r2SCAN+rVV10 gives a SrSnO3(001)/CuInS2(110) stack a work of separation of 1.29 J/m², a shortest distance across of 2.17 Å and an interface dipole of -0.488 eV.
r2SCAN+rVV10 gives a ZnAl2O4(100)/monoclinic Al2O3(100) stack a work of separation of 1.33 J/m², a shortest distance across of 1.80 Å and an interface dipole of -0.910 eV.